Computed values

Within PET-OMAD-S (machine-learned potential), the rutile MoO2(001) surface (5.4 Å film) is found to have an E_surf of 1.4 J/m².

the IrGa3(100) surface (#136) (6.5 Å film) was studied in DFT (PBEsol), where its average DOS within approximately ±0.2 eV of the Fermi level equals 0.475 states/eV per atom.